{"formula": "Si5C", "sg": "I-4m2", "case": "As_C center, 1-in-5 replacement", "xc": "DFT (r2SCAN)", "N(E) within ~0.4 eV of E_F [states/eV per atom]": 0.119}